First-principles data

(11-20) AsHg2I surface in R3m, No. 160, 4.4 Å film | r2SCAN | ionization energy: 5.76 eV
Hf2N2S in P63/mmc, (11-20) surface, 3.6 Å film | PBEsol | ionization energy: 5.50 eV
GeAsSe in Pnna, sheet, 3 layers | HSE06 | ionization energy: 6.09 eV
Bi2MnSe2Te2 in R-3m, No. 166, two-dimensional crystal, 1 layer | PW91 | ionization energy: 5.12 eV
(010) ordered Ga0.2Al0.8As surface in Cm, No. 8, 8.0 Å film | PBEsol | ionization energy: 5.32 eV
(11-20) ordered Ga0.5Al0.5P surface in R3m, No. 160, 7.7 Å film | HSE06@PBE | ionization energy: 6.01 eV
SiGe in R-3m, (11-20) surface, 7.9 Å film, hydrogen-capped | MS2 | ionization energy: 4.89 eV
MgZnSSe in P3m1, (11-20) surface, 12.1 Å film | PBE | ionization energy: 6.04 eV
ordered GaSe0.5S0.5 in P3m1, No. 156, two-dimensional crystal, 2 layers | HSE06@PBE (remark: doubtful) | ionization energy: 5.86 eV
(10-10) Cd3Se2Te surface in P63mc, No. 186, 3.8 Å film | HSE06@PBE | ionization energy: 5.83 eV
(110) zinc-blende GaP surface, 7.8 Å film | PBEsol | ionization energy: 5.40 eV; vs lab value: ionisation energy = 5.98 eV (single crystal, (110) face, 1x1 surface)
(11-20) Al2GaN3 surface in P3m1, No. 156, 6.2 Å film | PBE+D3 | ionization energy: 5.71 eV
zinc-blende GaN in F-43m, (110) surface, 4.8 Å film | vdW-DF | ionization energy: 5.60 eV; vs lab value: GaN (P63mc): ionisation energy = 7.5 eV (p-type; sum of electron affinity and band gap)
OPb in P4/nmm, No. 129, two-dimensional crystal, 2 layers | HSE06@PBE | ionization energy: 5.00 eV
BrIn in Cmcm, No. 63, two-dimensional crystal, 3 layers | LDA | ionization energy: 4.75 eV
GaAlPAs in P3m1, (11-20) surface, 3.9 Å film | r2SCAN | ionization energy: 5.93 eV
(11-20) AlGaInP3 surface in P3m1, No. 156, 5.9 Å film | LDA | ionization energy: 5.65 eV
Janus SSeSn in P3m1, No. 156, two-dimensional crystal, 2 layers | vdW-DF2 (remark: doubtful) | ionization energy: 6.51 eV
(100) N4NaScZn4 surface in P2/m, No. 10, 11.5 Å film | PBEsol | ionization energy: 3.68 eV
TiSiC2 in R3m, (11-20) surface, 9.6 Å film | HSE03 | ionization energy: 4.54 eV
(010) ordered In0.75Al0.25As surface in Cm, No. 8, 10.5 Å film | revTPSS | ionization energy: 5.01 eV
(100) As3Ga2In surface in Imm2, No. 44, 8.2 Å film | PBEsol | ionization energy: 4.96 eV
(110) ordered RbCl0.5I0.5 surface in P4/mmm, No. 123, 14.6 Å film | PBE+D3(BJ) | ionization energy: 5.13 eV
AuInTe2 in R3m, (11-20) surface, 4.6 Å film | PBE | ionization energy: 5.35 eV
GeSiN2O in Cc, (010) surface, 11.3 Å film | PBE | ionization energy: 6.59 eV
(100) ordered InP0.6As0.4 surface in I-4m2, No. 119, 4.3 Å film | WC | ionization energy: 5.12 eV
HgSO4 in Pmn21, sheet, 1 layer | PBE+D3(BJ) | ionization energy: 7.37 eV
MoSTe in Cm, No. 8, two-dimensional crystal, 1 layer | PBE (remark: doubtful) | ionization energy: 4.85 eV
TiGeO4 in Cmmm, (010) surface, 6.5 Å film | PBE | ionization energy: 7.83 eV
PbCl2-type ThS2 in Pnma, (001) surface, 4.3 Å film | PBEsol | ionization energy: 6.84 eV
MoSeTe, two-dimensional crystal | HSE06 (remark: doubtful) | ionization energy: 5.92 eV
(100) ordered PbS0.5Se0.5 surface in P4/nmm, No. 129, 6.4 Å film | PBEsol | ionization energy: 4.52 eV